r2SCAN meta-GGA run on SrPdCuZn [R3m] finished: calculated band gap = 0.00 eV
PET-OMat-S (machine-learned potential) run on AsTe2 [C2/m], +1.5% shear strain between [001] and [010] (remark: without LO-TO splitting) finished: highest-frequency Γ mode without LO–TO splitting = 207 cm⁻¹
r2SCAN meta-GGA run on monoclinic Cu2NiPbO4 [#10] (remark: not the ground state; without LO-TO splitting) finished: highest-frequency Γ mode without LO–TO splitting = 665 cm⁻¹
DFT-LDA run on trigonal Na3Cl2Br [#164] finished: atomic volume = 21.7 Å^3/atom
GGA-PBEsol run on AgZnVO4 [I-4], +1.6% biaxial strain in the (100) plane finished: atomic volume = 15.1 Å^3/atom
PET-OMat-S (machine-learned potential) run on tetragonal LiIn2PS2 [#119] finished: VRH shear modulus G = 21.59 GPa, Young's modulus E in the Hill approximation = 55.27 GPa, elastic stiffness constant C11 = 86.83 GPa, elastic stiffness constant C12 = 18.30 GPa, elastic stiffness constant C13 = 30.86 GPa, elastic stiffness constant C33 = 50.09 GPa
PET-OMAD-S (machine-learned potential) run on LaCoAl6 [P4/mmm] finished: VRH shear modulus G = 48.88 GPa, Young's modulus E in the Hill approximation = 122.7 GPa, elastic stiffness constant C11 = 141.8 GPa, elastic stiffness constant C12 = 52.48 GPa, elastic stiffness constant C13 = 56.42 GPa, elastic stiffness constant C33 = 137.7 GPa
GGA-PBEsol run on rhombohedral Mn2BiS [#166] finished: calculated band gap = 0.00 eV